DFT results

hybrid DFT (HSE06) predicts that Al on Ga's site next to N on O's site in InGaZnO4 (P2/m) (with its cations ordered, in its lowest form at each charge) (remark: the pair may not be bound; the supercell may bias an open shell's anisotropy; not checked against measurements) has a biaxial strain coefficient of the formation energy, (001) plane, tensile strain positive, charge state q = 0 of 12 meV/% and a strain derivative of the defect formation energy under uniaxial tension along [100], charge state 0 of 8 meV/%.

hybrid DFT (HSE06) gives N on O's site in HfSiO4 (I41/amd) (in its lowest form at each charge) (remark: the supercell may bias an open shell's anisotropy; not checked against measurements) a biaxial strain coefficient of the formation energy, (001) plane, tensile strain positive, charge state q = 0 of -44 meV/%, a strain derivative of the defect formation energy for uniaxial stress along [100] (tensile strain positive), charge state 0, minimum over defect orientations of -45 meV/% and a dE_f/dε for uniaxial stress ∥ [100] (ε > 0 in tension, q = 0, max. over orientations) of 3 meV/%.

DFT (r2SCAN) gives an osmium-for-hafnium substitution (Os(Hf)) in monoclinic hafnium(IV) oxide (P2₁/c) (most stable configuration of each charge state) (remark: the supercell may bias an open shell's anisotropy; not checked against measurements) a dE_f/dε_∥ ((001) biaxial strain, tension positive, charge state +1, E_F = E_VBM) of 126 meV/% and a strain derivative of the defect formation energy under uniaxial tension along [100], charge state +1, Fermi level at the VBM of 39 meV/%.

hybrid DFT (HSE06) predicts that a chromium-for-zirconium substitution (Cr(Zr)) in m-zirconium(IV) oxide (most stable configuration of each charge state) (remark: the supercell may bias an open shell's anisotropy; not checked against measurements) has a dE_f/dε_∥ ((001) biaxial strain, tension positive, charge state -1, E_F = E_VBM) of 68 meV/% and a strain derivative of the defect formation energy under uniaxial tension along [100], charge state -1, Fermi level at the VBM of -19 meV/%.